Q: What does MACE-MPA-0 (machine-learned potential) give for Ti2CoCu (P4/mmm)?
A: The formation energy from the elements is -0.21 eV atom⁻¹.

Q: What does PET-OMAD-S (machine-learned potential) give for In2Al3NAs4 (R3m)?
A: The frequency of the lowest Γ-point optical mode (negative values denote imaginary frequencies) is -39.84 cm-1.

Q: What does PBE+D3 give for Na4B2O5 (C2/c) (under biaxial strain of +1% in the (100) plane)?
A: The computed energy band gap is 3.63 eV.

Q: What does GGA-PBE give for cubic perovskite BaMoO3 (Pm-3m) (at 4 GPa)?
A: The volume is 13.2 Å^3/atom.

Task: estimate the PET-OMAD-S (machine-learned potential) result for ordered Sc0.6Al0.4N (C2/m).
Answer: volume 10.1 Å^3/atom

Q: What does GGA-PBEsol give for 2H-CuAlO2 (P63/mmc)?
A: The cell parameter a is 2.851 Å, the cell length c is 11.29 Å, the theoretical density is 5.124 g cm⁻³ and the average nearest-neighbor distance is 1.869 Å.
When it is measured, a = 2.863, c = 11.314 Å (delafossite, 2H). When CuAlO2 (rhombohedral, R-3m) is measured, the density is 5.104 g/cm³ (X-ray).

Task: estimate the PBE+D3(BJ) result for BiSb3Te6 (R3m) (under biaxial strain of +0.5% in the (0001) plane).
Answer: strain-induced change in total energy 0.306 meV/atom and ⟨σ∥⟩ (tension positive) 0.321 GPa

Q: What does GGA-PBE give for TiSiO4 (Cc)?
A: The mean distance between the titanium site and the 4 closest atoms is 1.816 Å.

Q: What does r2SCAN+rVV10 give for CdSnO2 (P4/nmm) (pressurized to 1.5 GPa)?
A: The volume is 15.3 Å^3/atom.

Task: estimate the PBE+U result for EuSm2S4 (I-42d).
Answer: cell parameter a 8.600 Å and cell length c 8.573 Å

Q: What does r2SCAN meta-GGA give for a sheet of PdSeO3 (+1.5% biaxial strain in its plane)?
A: The E_vac − E_CBM is 4.10 eV.

Q: What does DFT-LDA give for TiTa (Cmmm) (+1% biaxial strain in the (010) plane, other dimensions held)?
A: The density of states at the Fermi level is 1.896 states/eV per atom and the average vF is 3.384 10⁵ m/s.